First-principles data

formula & symmetry & case & functional & remark & result \\
\hline
palmierite-type Ba$_3$Nb$_2$O$_8$ & - & In substitutional on Nb (In$_{\mathrm{Nb}}$), 1 in 4 & MACE-MPA-0 (machine-learned potential) & - & ΔE$_{sub}$ 8.54 eV \\
Ti$_3$V & - & (110)-oriented slab, about 11 Å thick, with Hf for the outermost Ti & hybrid DFT (HSE06) & doubtful: the average over energy may be far from the value at the Fermi level itself, and can even change the other way & density of states within about 0.2 eV of the Fermi energy 0.684 states/eV per atom \\
tetragonal Al$_2$CoHf & P4/mmm & - & PBEsol+DMFT & - & highest long-lived on-site d-electron moment in the paramagnetic (PM) phase 0.320 μB; highest instantaneous on-site magnetic moment of the d electrons 1.357 μB \\
trigonal Ge$_2$Ta & P3$_2$12 & Ni substitutional on Ge (Ni$_{\mathrm{Ge}}$), 1 in 18 & DFT-PBEsol & - & ΔE$_{sub}$ 0.19 eV \\
trigonal ordered Sn$_{0.0625}$Si$_{0.9375}$ & P3m1 & neutral interstitial Si (Si$_{\mathrm{i}}$), 64-atom cell, Si-rich & r2SCAN+SOC & doubtful: it includes the strain energy of another functional's geometry & formation energy 2.96 eV \\
SrMg2AuGa & I4mm & - & DFT-PBEsol & - & E$_{form}$ -0.47 eV atom⁻¹ \\
Hf2ZrTiN4 & R-3m & (11-20) surface, 7.9 Å film & optPBE-vdW & doubtful: it includes the strain energy of another functional's geometry & γ$_{surf}$ 2.84 J/m² \\
tetragonal Co$_5$Si (110) surface & P4/mmm & 5.4 Å film & HISS & doubtful: it includes the strain energy of another functional's geometry & γ$_{surf}$ 0.93 J/m² \\
trigonal AgScSe$_2$ & P-3m1 & - & SCAN+rVV10 & - & calculated band gap 0.89 eV \\
tetragonal MoO$_6$Ta$_2$ (001) surface & P4$_2$/mnm & 17.0 Å film & DFT (r2SCAN) & - & workfunction 3.52 eV \\
tetragonal AlRu$_2$Sc$_3$ (110) surface & P4/mmm & 4.6 Å film & r2SCAN+SOC & - & workfunction 4.03 eV \\
monoclinic ordered In$_{0.5}$Al$_{0.5}$Cl$_3$ & C2 & 2D sheet, 3 layers & r2SCAN+rVV10 & - & cleavage energy E$_{cl}$ 0.20 J/m² \\